## CH3NH/Cu(111) adsorption system
rev-vdW-DF2 results
remark: this method missed its lab check
formation energy taking CH4(g), NH3(g) and H2(g) as reference states: 1.03 eV

## substitutional F on the O site in amorphous Ga-Zn-O (Ga:Zn = 1:1), where the host O had bonds of 1.89 Å to Ga and 1.94, 1.97 and 2.05 Å to Zn, Fermi level at the bottom of the conduction band, with respect to 1/2 F2 and 1/2 O2
HSE06 (relaxed in HSE06) results
remark: a learned potential made the glass; not checked against measurements; one site in one model; includes a lasting rearrangement of the glass
defect formation energy, q = +1: 0.17 eV
defect formation energy, q = -1: -0.09 eV

## SiF/Rh(211) adsorption system
r2SCAN+rVV10//rev-vdW-DF2 results
remark: the same calculation in rev-vdW-DF2 missed its lab check; the slab's lower magnetic state isn't used
formation energy taking HF(g), SiH4(g) and H2(g) as reference states: -4.23 eV

## N(CH3)2 on Al-terminated Al3Ti(110)
r2SCAN+rVV10//rev-vdW-DF2 results
remark: the same calculation in rev-vdW-DF2 missed its lab check
formation energy taking CH4(g), NH3(g) and H2(g) as reference states: 0.95 eV

## BC/Ir(211) adsorption system
optB88-vdW//rev-vdW-DF2 results
remark: the same calculation in rev-vdW-DF2 missed its lab check
formation energy taking BH3(g), CH4(g) and H2(g) as reference states: -0.41 eV

## ScBr adsorbed on Al/Sc-terminated Al3Sc(111) precovered with 13.8 Al per nm², 1.16 nm² cell
r2SCAN+rVV10//rev-vdW-DF2 results
remark: the same calculation in rev-vdW-DF2 missed its lab check on clean surfaces
formation energy referenced to solid Sc and gas-phase HBr and H2: -2.05 eV
change in E_ads with respect to the pristine surface (positive = less strongly bound): 0.51 eV

## CH3N(C)CH3 on Al/Rh-terminated RhAl(110)
r2SCAN+rVV10//rev-vdW-DF2 results
remark: the same calculation in rev-vdW-DF2 missed its lab check
formation energy taking CH4(g), NH3(g) and H2(g) as reference states: 3.13 eV

## Cl on O's site in amorphous In-Ga-Zn oxide (In:Ga:Zn = 1:4:1), at an O site originally bonded to Ga at 1.91 Å, Zn at 1.92 Å, In at 2.44 Å, Fermi level at the conduction band minimum, against ½Cl2 and ½O2
HISS results
remark: a learned potential made the glass; not checked against measurements; one site in one model; includes a lasting rearrangement of the glass
defect formation energy, q = -1: 3.43 eV

## CCCCC on Al/Co-terminated CoAl(110)
r2SCAN+rVV10//rev-vdW-DF2 results
remark: the same calculation in rev-vdW-DF2 missed its lab check; the slab's lower magnetic state isn't used
reaction energy of formation from gaseous CH4 and gaseous H2: 9.06 eV

## Ru(CH3C(CH2)C(CH2)CH2)(CO)3 adsorbed on Ru/Si-terminated CsCl-type RuSi(110)
rev-vdW-DF2 results
remark: this method missed its lab check
energy of formation from Ru(s), CH4(g), H2O(g) and H2(g): 9.48 eV

## adsorbed Ti(CH3)Cl on Si-terminated C54-TiSi2(111)
r2SCAN+rVV10//rev-vdW-DF2 results
remark: the same calculation in rev-vdW-DF2 missed its lab check
energy of formation from Ti(s), CH4(g), HCl(g) and H2(g): -1.83 eV

## cyclo[CCH(O)CCHCHCH](ads) on Mo(111)
rev-vdW-DF2 results
remark: this method missed its lab check
formation energy taking H2O(g), CH4(g) and H2(g) as reference states: 4.97 eV

## cyclo[C(CHC)CCHCHCCH(O)](ads) on Ru(10-15)
r2SCAN+rVV10//rev-vdW-DF2 results
remark: the same calculation in rev-vdW-DF2 missed its lab check
formation energy taking CH4(g), H2O(g) and H2(g) as reference states: 9.00 eV

## SiI2OH on Si-terminated Mo3Si(110)
rev-vdW-DF2 results
remark: this method missed its lab check
formation energy ΔEf with respect to gaseous H2O, SiH4, HI and H2: -4.24 eV

## CH3CH(CH3)NCCH3 on Al-terminated θ-CuAl2(001)
rev-vdW-DF2 results
remark: this method missed its lab check
formation energy taking CH4(g), NH3(g) and H2(g) as reference states: 3.23 eV

## Ti(CH3C(CH3)O) adsorbed on Al-terminated γ-TiAl(110)
RPBE//rev-vdW-DF2 results
remark: the same calculation in rev-vdW-DF2 missed its lab check; may include the slab's own magnetism
energy of formation from Ti(s), CH4(g), H2O(g) and H2(g): 2.30 eV